Calculated properties

According to HSE06-D3(BJ)//r²SCAN+rVV10, the reaction GaCl(g) → GaCl* (adsorption of a growth species) on hydrogen-terminated InN(000-1) surface (H on 3 of every 4 surface atoms, 1.30 nm² slab cell) (remark: not checked against measurements) has an adsorption energy E(surface + adsorbate) − E(surface) − E(free adsorbate) of -1.89 eV.
At the rev-vdW-DF2//r²SCAN+rVV10 level, the reaction P2(g) → P2* (adsorption of a growth species) on adsorbate-free AlAs(110) (periodic cell with a 1.36 nm² cross section) (remark: not checked against measurements) shows an adsorption energy (negative = exothermic) of -1.16 eV.
At the RPBE on rescaled rev-vdW-DF2 geometries level, H/Mo(100) (H at 1.3 at./nm², strongest binding site) (remark: the same calculation in rev-vdW-DF2 missed its lab check on pure metals) shows a reaction energy for 1/2 H2(g) → H(ads) (negative means exothermic) of -0.63 eV.
According to BEEF-vdW on rescaled rev-vdW-DF2 geometries, atomic B on the stepped Rh(211) surface (B at 1.4 at./nm², strongest binding site) (remark: the same calculation in rev-vdW-DF2 missed its lab check on pure metals) has a boron adsorption energy ΔE_ads referenced to BH3(g) − 3/2 H2(g) (negative values are exothermic) of -1.85 eV.
At the rev-vdW-DF2 on r²SCAN+rVV10 geometries level, one Ar atom on free-standing graphene with a four-atom hole (one C and its three neighbours) (remark: r2SCAN+rVV10 missed its lab check on the few such cases measured) shows a ΔE_ads in the physisorption well (negative when bound) of -0.097 eV.
According to RPBE-D3(0) on r²SCAN+rVV10 geometries, one Ne atom on free-standing graphene with a divacancy whose 4 rim atoms are replaced by N (remark: r2SCAN+rVV10 missed its lab check on the few such cases measured) has a ΔE_ads in the physisorption well (negative when bound) of -0.047 eV.
According to r²SCAN+rVV10, one N2 molecule on free-standing monolayer h-BN with a divacancy (remark: r2SCAN+rVV10 missed its lab check on the few such cases measured; the molecule can also react with the sheet) has a ΔE_ads in the physisorption well (negative when bound) of -0.118 eV.
At the r²SCAN+rVV10 on rescaled rev-vdW-DF2 geometries level, atomic silicon on the (111) surface of ferromagnetic nickel (Si at 2.1 at./nm², strongest binding site) (remark: the same calculation in rev-vdW-DF2 missed its lab check on pure metals) shows a ΔE_ads(Si) with respect to solid Si, exothermic negative of -0.43 eV.
According to r²SCAN+rVV10 on rescaled rev-vdW-DF2 geometries, P/Pd(111) (P at 1.7 at./nm², strongest binding site) (remark: the same calculation in rev-vdW-DF2 missed its lab check on pure metals) has a phosphorus adsorption energy ΔE_ads referenced to PH3(g) − 3/2 H2(g) (negative values are exothermic) of -2.06 eV.
According to HSE06-D3(BJ)//r²SCAN+rVV10, the reaction GaCl(g) → GaCl* (adsorption of a growth species) on clean Si(111)-2×2 adatom surface (1.54 nm² slab cell) (remark: not checked against measurements; a bond of the slab itself opens) has an adsorption energy E(surface + adsorbate) − E(surface) − E(free adsorbate) of -1.57 eV.
According to BEEF-vdW on rescaled rev-vdW-DF2 geometries, F_ad on NiAl(100) (Al termination) (F at 1.5 at./nm², strongest binding site) (remark: the same calculation in rev-vdW-DF2 missed its lab check on pure metals; the clean slab may be magnetic) has an E_ads of F vs. HF(g) − ½ H2(g), negative if exothermic of -2.29 eV.
At the r²SCAN+rVV10 level, the reaction InCH3(g) → InCH3* (adsorption of a growth species) on clean InAs(001)(2×4)-β2 (2.96 nm² slab cell) (remark: not checked against measurements) shows an adsorption energy E(surface + adsorbate) − E(surface) − E(free adsorbate) of -1.95 eV.
According to RPBE on rescaled rev-vdW-DF2 geometries, atomic P on the TiN(100) surface (P at 1.4 at./nm², strongest binding site) (remark: the same calculation in rev-vdW-DF2 missed its lab check on pure metals) has a phosphorus adsorption energy ΔE_ads referenced to PH3(g) − 3/2 H2(g) (negative values are exothermic) of 0.27 eV.
At the rev-vdW-DF2 level, atomic N on the W(100) surface (1.2 N atoms/nm², most stable site) (remark: this method missed its lab check on pure metals) shows a nitrogen adsorption energy ΔE_ads referenced to NH3(g) − 3/2 H2(g) (negative values are exothermic) of -1.38 eV.
According to rev-vdW-DF2, S/Ru(10-11) (S at 1.5 at./nm², strongest binding site) (remark: this method missed its lab check on pure metals) has an adsorption energy Ead of sulfur with μ_S = E(H2S) − E(H2) (gas-phase molecules, Ead < 0 exothermic) of -3.13 eV.
At the HSE06-D3(BJ) on r²SCAN+rVV10 geometries level, one CH4 molecule on free-standing monolayer H-phase MoS2 with a hole of one hexagonal ring (three Mo and three S columns) (remark: r2SCAN+rVV10 missed its lab check on the few such cases measured; the empty sheet may be in a higher spin state; the well may be in a higher spin state; the molecule can also react with the sheet) shows a ΔE_ads in the physisorption well (negative when bound) of -0.500 eV.
According to RPBE//r²SCAN+rVV10, the reaction InCl(g) → InCl* (adsorption of a growth species) on clean (110)-oriented GaSb surface (1.58 nm² slab cell) (remark: not checked against measurements) has an adsorption energy E(surface + adsorbate) − E(surface) − E(free adsorbate) of -0.56 eV.
According to rev-vdW-DF2 on r²SCAN+rVV10 geometries, one HCl molecule on suspended graphene with a pore of one removed hexagon (six atoms) (remark: r2SCAN+rVV10 missed its lab check on the few such cases measured; the molecule can also react with the sheet) has a ΔE_ads in the physisorption well (negative when bound) of -0.249 eV.
According to RPBE on rescaled rev-vdW-DF2 geometries, atomic P on the Al/Ru-terminated RuAl(110) surface (1.3 P atoms/nm², most stable site) (remark: the same calculation in rev-vdW-DF2 missed its lab check on pure metals) has a phosphorus adsorption energy ΔE_ads referenced to PH3(g) − 3/2 H2(g) (negative values are exothermic) of -1.71 eV.
According to rev-vdW-DF2//r²SCAN+rVV10, the reaction Sb2(g) → Sb2* (adsorption of a growth species) on clean (110)-oriented GaAs surface (1.35 nm² slab cell) (remark: not checked against measurements) has an adsorption energy E(surface + adsorbate) − E(surface) − E(free adsorbate) of -1.64 eV.
According to RPBE//r²SCAN+rVV10, the reaction As4(g) → As4* (adsorption of a growth species) on clean GaP(110) (1.25 nm² cell) (remark: not checked against measurements) has an adsorption energy (negative = exothermic) of 0.19 eV.
At the rev-vdW-DF2 level, N_ad on PtSi(011) (Si termination) (cell axes with b < a < c, 1.3 N/nm², most stable site) (remark: this method missed its lab check on pure metals; metastable, as a structure with a displaced host atom lies lower) shows a nitrogen adsorption energy ΔE_ads referenced to NH3(g) − 3/2 H2(g) (negative values are exothermic) of 2.14 eV.